First-principles data

antipolar o-Hf0.5Zr0.5O2 (Pbca) (stress-free, one quasi-random Hf16Zr16O64 cell) was studied in DFT (r2SCAN), where its shortest axis of the pseudocubic unit cell equals 5.026 Å, its intermediate edge length of the pseudocubic cell equals 5.080 Å and its largest of the three pseudocubic cell lengths equals 5.249 Å.

Within DFT-PBEsol, L12 TiIr3 [Pm-3m] (r2SCAN structure) is found to have a ρλ at constant λ of 7.73 ×10⁻¹⁶ Ω m².

Within DFT (r2SCAN), an O atom (bonded to 4 Zn; 3.84 Å from the defect) at interstitial H (charge -1; as H on metal; nearest metals Zn at 1.6 Å, Zn at 1.9 Å, Zn at 2.4 Å, Zn at 2.4 Å and Zn at 2.9 Å) in amorphous In-Zn oxide (In:Zn = 1:5) (remark: such values missed their lab check; a learned potential made the glass; usually not the lowest form at this charge; the sign means little, as η is near 1) is found to have a ¹⁷O quadrupole coupling C_Q (eQV_zz/h) of -2.15 MHz and an electric field gradient asymmetry parameter of 0.98.

SiCl2N(CH3)2 adsorbed on Si-terminated NiSi2(111) was studied in rev-vdW-DF2, where its minimum Si-Si bond length between adsorbate and surface equals 2.35 Å, its r(C–N) within the adsorbate equals 1.46 Å, its r(N–Si) within the adsorbate equals 1.71 Å and its r(Si–Cl) within the adsorbate equals 2.08 Å.

the gas-phase reaction BiH2(OiPr) → BiH + iPrOH was studied in transition-state theory on ωB97M-V//PBE0-D3(BJ) (remark: not checked against measurements; the products need a change of spin), where its log10 k∞ (s⁻¹) at 200 °C equals -3.7, its log10 k∞ (s⁻¹) at 300 °C equals -0.7 and its log10 k∞ (s⁻¹) at 400 °C equals 1.4.

Within ωB97M-V//PBE0-D3(BJ), the gas-phase reaction MgCp(tBu) → MgCp + tBu (remark: not checked against measurements) is found to have a reaction enthalpy for bond cleavage at 298 K of 215.3 kJ/mol, a Gibbs energy change on reaction at 298 K and 1 bar of 166 kJ/mol, a Gibbs energy change on reaction at 500 K and 1 bar of 131 kJ/mol and a Gibbs energy change on reaction at 700 K and 1 bar of 96 kJ/mol.

The O–N complex (O_{i}–N_{C}) in 4H-SiC (4H polytype, charge +1, Cs symmetry, local vibrational mode: the highest of 2, an asymmetric C-O-Si stretch) was studied in DFT (r2SCAN), where its harmonic ¹⁶O → ¹⁸O isotope shift for the defect O atom equals -47.7 cm^-1 and its ¹²C→¹³C isotope shift of the harmonic frequency for one C atom 1.42 Å from the defect's O equals -10.6 cm^-1.

Within rev-vdW-DF2, the reaction SiHCl3* → SiCl3* + H* on Mo(110) (remark: it probably has a faster way to split; the saddle is mainly another motion than the bond's breaking) is found to have a d(Si–H) at the transition state for the bond being cleaved of 1.48 Å, a magnitude of the imaginary frequency at the transition state in the rigid-slab approximation of 31 cm^-1, a q_ads(TS), net Bader charge of -0.10 e and a ZPE correction to the forward barrier of 0.00 eV.

Hf0.25Zr0.75O2, polar orthorhombic Pca21 structure, O sublattice 6.25% vacant with no charge compensation (stress-free, one quasi-random Zr24Hf8O60 cell, single domain, axis 1 the long one and 3 along the polarization as counted from fluorite) was studied in DFT (LDA) (remark: not checked against measurements), where its elastic stiffness coefficient c44 (Voigt notation) equals 85 GPa, its elastic stiffness coefficient c55 (Voigt notation) equals 94 GPa and its elastic stiffness coefficient c66 (Voigt notation) equals 130 GPa.

the elementary step CF3CO* → CF3* + CO* on Rh(111) at an O precoverage of 6.0 nm⁻² (1.01 nm² cell) was studied in rev-vdW-DF2 (remark: not checked against measurements), where its reaction energy with each species adsorbed separately equals -0.88 eV.

Within HISS, a F interstitial in baddeleyite-type HfO2 (net spin 2 μB at charge +1 and 1 μB at charge 0, in a metastable form at charge 0) (remark: the same atoms are lower as another defect; from an extrapolated curve; such values missed their lab check) is found to have an energy released on relaxing charge state +1 from the equilibrium geometry of charge state 0 to its own of 1.56 eV and a S (q = +1, from the q = 0 geometry) of 48.

Within scalar-relativistic r²SCAN, an isolated pair of neutral In and Te atoms (lowest electronic state found, relative to the separate atoms) (remark: not checked against measurements) is found to have an energy relative to the separated atoms at R = 1.4 Å of 50.52 eV, an energy relative to the separated atoms at R = 1.5 Å of 32.91 eV, an energy relative to the separated atoms at R = 1.6 Å of 21.15 eV, an energy relative to the separated atoms at R = 1.8 Å of 7.691 eV, an energy relative to the separated atoms at R = 2 Å of 1.382 eV and an energy relative to the separated atoms at R = 2.2 Å of -1.430 eV.